Within PBEsol ΔSCF on r2SCAN+rVV10 geometries, a surface Ru atom (bonded to 6 Al and 4 Ru, and to N and Hf of the adsorbate; 0.2 Å above the adsorbate-free surface's top heavy atom) beside intact adsorbed HfCp(NMe2)3 on bare RuAl (110) substrate (coverage 1.00 per nm²) (remark: its lab check passed, but had no case like this; partly dissociated, with a bond stretched by over 18%; at best metastable, as a reacted form is lower) is found to have a Ru 3d5/2 CLS relative to the substrate component of 0.28 eV.
Within DD-r2SCAN, Au_Ga in indium gallium zinc oxide (P2/m, no. 10) (with its cations ordered, in its lowest form at each charge) (remark: the supercell may bias an open shell's anisotropy; not checked against measurements) is found to have a lowest diagonal component of the elastic dipole tensor in its principal axes, for charge state -1 and a Fermi level at the valence band edge (positive if it swells the crystal) of 7.8 eV, a middle of the three eigenvalues of the elastic dipole P, charge state q = -1, Fermi level pinned at the VBM, P > 0 for expansion of 12.6 eV and a largest eigenvalue of the defect force-dipole tensor at charge -1, with the Fermi level at the valence band edge (positive when the defect expands the lattice) of 19.1 eV.
W_Sn in cassiterite (tin(IV) oxide) (charge +2, no free-carrier scattering, 1e20 defects/cm³) was studied in PBEsol (partly with r2SCAN force constants) + T-matrix and Boltzmann transport (remark: the same calculation in r2SCAN missed its lab check on dopants that give free carriers; the change in the bonds probably reaches beyond the atoms calculated), where its average defect scattering rate of 1.5 THz phonons from mass contrast alone equals 0.38 ns⁻¹, its average defect scattering rate of 2 THz phonons from mass contrast alone equals 1.9 ns⁻¹, its average defect scattering rate of 3 THz phonons from mass contrast alone equals 23 ns⁻¹, its average defect scattering rate of 4 THz phonons from mass contrast alone equals 14 ns⁻¹, its average defect scattering rate of 6 THz phonons from mass contrast alone equals 8.6 ns⁻¹ and its average defect scattering rate of 8 THz phonons from mass contrast alone equals 16 ns⁻¹.
the gas-phase reaction WO2 → WO + O was studied in a collision-limit estimate on ωB97M-V//PBE0-D3(BJ) with Lindemann falloff (remark: not checked against measurements; unsure, as CCSD(T) disagrees; spin-contaminated; spin-orbit coupling is treated only roughly; a ground state's spin is unsure), where its log₁₀ k_ub (s⁻¹), upper bound at T = 300 °C and p(N2) = 100 Pa equals -47.5.
Within PBEsol ΔSCF on r2SCAN+rVV10 geometries, a C atom (in C3H6O2; bonded to 2 O and C, and to Si of the surface) of reacted EtCOOH (inserted into a surface Si-Si bond) on Si(100)-(2×1) slab with one OH at the same end of every dimer in a row and one H at the opposite end (coverage 0.85 per nm²) (remark: not checked against measurements; other products may be lower) is found to have a core-level C 1s binding-energy shift (relative to C bonded to 2 O and C in gaseous EtCOOH) of -3.14 eV.
SiBr4* dissociation to SiBr3* + Br* at the (321) surface of molybdenum was studied in harmonic transition-state theory on rev-vdW-DF2 (remark: this method missed its lab check on barriers; it probably has a faster way to split; no saddle, as the path falls straight to the products; a reactant or product has no intact minimum), where its base-10 logarithm of the per-site reverse rate constant in s⁻¹ at 300 °C and unit coverages equals 0.6.
The reaction N-H* + WCl5 → N-WCl4* + HCl on amorphous Si3N4 with 4.3 NH2 and 4.3 NH per nm² (1.16 nm² cell) was studied in rev-vdW-DF2//r2SCAN+rVV10 (remark: not checked against measurements; its edge-sharing tetrahedra may be unusually reactive; one patch of a glass that a learned potential made; other bonds change too; the slab has a lower form), where its energy of the adsorbed products relative to the separated reactants equals -1.87 eV, its reaction energy to the fully separated products, referenced to the separated reactants equals -1.80 eV and its desorption energy of the gaseous by-product equals 0.07 eV.
Within r2SCAN+rVV10, the etch step (*O)3Si(NH2) + HF(g) + H2O(g) → (*O)3SiF + H2O(g) + NH3(g) (HF replacing NH2, with H2O as the proton's relay) on SiO2(101) surface in the α-cristobalite phase with a silanol number of 4.9 OH/nm² (single silanols) (1.63 nm² cell) (remark: not checked against measurements) is found to have a co-adsorption energy of the two reactant molecules (negative if bound) of -1.36 eV, an E_rxn (non-interacting products minus non-interacting reactants) of -0.62 eV, a ΔE_rxn (separated reactants → separated products, best site found) of -0.73 eV, a reaction energy from separated reactants to adsorbed products of -1.93 eV and an energy required to desorb both gaseous products of 1.30 eV.
The reaction O-H* + HfCpCl3 → O-HfCl3* + CpH (HfCpCl3 = trichloro(cyclopentadienyl)hafnium) on amorphous WO3 with 4.1 OH per nm² (a model of tungsten's native oxide) (1.46 nm² cell, gas at 10 Pa) was studied in transition-state theory on rev-vdW-DF2//r2SCAN+rVV10 (remark: this method missed its lab check on sticking probabilities; one patch of a glass that a learned potential made; with estimated vibrations), where its log10 of the forward rate constant from the adsorbed state (s⁻¹) at 250 °C equals 5.0.
Interstitial Cu at the (3,1) single Shockley stacking fault on the (0001) plane of carborundum (P6_3mc, no. 186) (4H polytype, Zhdanov numbers counted towards the Si face, charge +1, relative to its lowest site in the bulk on the polar fault's lower-energy side) was studied in r2SCAN (VASP) (remark: not checked against measurements; uncertain by about 0.005 eV from the potential step across the fault), where its site energy at 12.3 Å from the fault center toward the anion face, next to 4 C equals 0.001 eV, its E_site (12.3 Å from the fault midplane toward the cation face, neighbors: 4 Si + 6 C) equals 1.621 eV, its defect site energy at a distance of 12.9 Å from the central plane of the fault in the anion-face direction (coordination: 4 Si, 6 C) equals 1.612 eV and its site energy at 14.8 Å from the fault center toward the anion face, next to 3 C equals 0.321 eV.
Within transition-state theory on rev-vdW-DF2//r2SCAN+rVV10, the reaction C4H9S* → C4H8 + SH* at a full inhibitor layer of butanethiol (bound by BuSH + OH* → C4H9S* + H2O; 4.1 per nm²) on amorphous MoO3 with 4.1 OH per nm² (a model of molybdenum's native oxide) (1.46 nm² cell) (remark: r2SCAN+rVV10 missed its lab check on layers' densities and losses; may be too low, as electrons probably enter the slab's coarsely sampled conduction band; one patch of a glass that a learned potential made) is found to have an Arrhenius desorption energy E_des of the gaseous product, T = 250 °C of 0.48 eV and a log10 k in s⁻¹ for the product desorption step at 250 °C of 11.6.
Within ωB97M-V with measured sublimation enthalpies, the reaction Rh(EtCp)(cod)(g) + 15 HCOOH(g) → Rh(s) + 30 CO(g) + 51/2 H2(g) (cod: 1,5-cyclooctadiene) (remark: this method missed its lab check) is found to have a change in enthalpy on reaction, ΔH, at 298 K of 24.12 eV.